Task: estimate the r2SCAN+D3(BJ) result for C18H8B2N4O4 (space group P-1, triclinic) (external pressure of 2 GPa) (remark: doubtful).
Answer: hole effective mass mh* harmonically averaged over directions 0.928 m0

Task: estimate the rVV10 result for C18H16N2O4 (space group P-1) (at 4.5 GPa) (remark: doubtful).
Answer: hole effective mass mh* harmonically averaged over directions 3.837 m0

Task: estimate the r²SCAN result for Be3PbS4 (space group P-43m, cubic).
Answer: hole effective mass mh* harmonically averaged over directions 0.647 m0

Task: estimate the HLE17 result for Ag2HfSO6 (space group Fm-3m) (at 2.5 GPa).
Answer: hole effective mass mh* harmonically averaged over directions 2.312 m0

Q: What does AM05 give for B1 barium oxide?
A: The hole effective mass mh* harmonically averaged over directions is 0.999 m0.

Q: What does TASK give for Hg2Cd6S7Se (space group P3m1, trigonal)?
A: The hole effective mass mh* harmonically averaged over directions is 0.495 m0.

Q: What does GGA-PBEsol give for SbGaO2Se (space group P4mm, tetragonal)?
A: The hole effective mass mh* harmonically averaged over directions is 0.650 m0, the GH is 23.07 GPa, the Young's modulus (Voigt–Reuss–Hill average) is 64.47 GPa, the elastic stiffness c11 is 173.4 GPa and the elastic stiffness c12 is 114.7 GPa.

Q: What does optPBE-vdW give for Ge4Se3Te (space group Pm, monoclinic) (ε_[010] = +0.8%, uniaxial)?
A: The hole effective mass mh* harmonically averaged over directions is 0.475 m0, the strain energy is 0.179 meV/atom and the uniaxial stress σ (positive in tension) is 0.295 GPa.

Q: What does GGA-PBEsol give for LaGeO2Br (space group I4mm, tetragonal)?
A: The hole effective mass mh* harmonically averaged over directions is 1.250 m0.

Task: estimate the r²SCAN result for CsAgAu2Se2 (space group C2/m, monoclinic) (-1.6% (001) biaxial strain).
Answer: hole effective mass mh* harmonically averaged over directions 0.480 m0, strain energy 0.848 meV/atom and mean biaxial stress (tension positive) -0.275 GPa

Task: estimate the TASK result for zinc telluride (space group P6422, hexagonal) (-1% (10-10) biaxial strain).
Answer: hole effective mass mh* harmonically averaged over directions 0.256 m0
Experiment gives unstrained ZnTe (phase not stated) a hole mass of 0.6 m_e (weighted average).

Task: estimate the r2SCAN+D3(BJ) result for CH7Ga3O (space group P-1, triclinic) (remark: doubtful).
Answer: hole effective mass mh* harmonically averaged over directions 1.020 m0

Q: What does rev-vdW-DF2 give for carbon diselenide (space group Pnma, orthorhombic)?
A: The hole effective mass mh* harmonically averaged over directions is 1.085 m0.

Task: estimate the SCAN result for RbIBr2 (space group R-3m) (remark: doubtful).
Answer: hole effective mass mh* harmonically averaged over directions 2.210 m0

Task: estimate the r²SCAN result for Pb3STe2 (space group Immm).
Answer: hole effective mass mh* harmonically averaged over directions 0.138 m0

Q: What does r2SCAN+D3(BJ) give for C52H46S4 (space group P-1, triclinic) (remark: doubtful)?
A: The hole effective mass mh* harmonically averaged over directions is 7.402 m0.

Q: What does AM05 give for CsRbH2 (space group P4/mmm, tetragonal)?
A: The hole effective mass mh* harmonically averaged over directions is 0.467 m0, the GH is 8.70 GPa, the Young's modulus (Voigt–Reuss–Hill average) is 21.09 GPa, the elastic stiffness c11 is 43.04 GPa and the elastic stiffness c12 is -3.50 GPa.

Q: What does r2SCAN+D3(BJ) give for CH6N4O4 (space group P21/c, monoclinic) (external pressure of 6 GPa) (remark: doubtful)?
A: The hole effective mass mh* harmonically averaged over directions is 2.096 m0.

Q: What does MVS give for Sr2Ca2SiGe (space group Imma) (-3% biaxial strain in the (001) plane)?
A: The hole effective mass mh* harmonically averaged over directions is 0.381 m0.

Task: estimate the rVV10 result for C12H12S4 (space group C2/m, monoclinic) (external pressure of 4.5 GPa).
Answer: hole effective mass mh* harmonically averaged over directions 2.725 m0

Q: What does MGGAC give for delafossite LaCuO2 (+1.6% (10-10) biaxial strain) (remark: doubtful)?
A: The hole effective mass mh* harmonically averaged over directions is 3.123 m0.

Q: What does r²SCAN give for scandium tantalate (space group P1, triclinic)?
A: The hole effective mass mh* harmonically averaged over directions is 2.545 m0 and the ΔE vs. P2/c order is 42.72 meV/atom.

Task: estimate the DFT-LDA result for Cs2InH5 (space group P4/mmm).
Answer: hole effective mass mh* harmonically averaged over directions 0.580 m0, GH 14.51 GPa, Young's modulus (Voigt–Reuss–Hill average) 35.13 GPa, elastic stiffness c11 40.03 GPa and elastic stiffness c12 0.14 GPa

Task: estimate the HSE result for CaN6 (space group Fddd, orthorhombic) (-3.6% biaxial strain in (100), no Poisson relaxation) (remark: doubtful).
Answer: hole effective mass mh* harmonically averaged over directions 4.144 m0